An O atom (bonded to 1 In, 1 Ga and 2 Zn; 2.70 Å from the defect) at interstitial H (charge -1; as H on metal; nearest metals Zn at 1.6 Å, In at 2.1 Å, Zn at 2.1 Å, Ga at 3.0 Å and In at 3.2 Å) in amorphous InGaZnO4 with a low mass density of 4.75 g cm⁻³ was studied in r2SCAN meta-GGA (remark: not checked against measurements; a learned potential made the glass; usually not the lowest form at this charge; without the cell's charged background, about 0.2 eV higher per unit of positive charge; with the core hole its sign may differ), where its initial-state O 1s binding energy relative to the average for oxygen in the defect-free film equals 0.04 eV and its initial-state chemical shift of the O 1s XPS binding energy from the same atom's defect-free value equals -0.29 eV.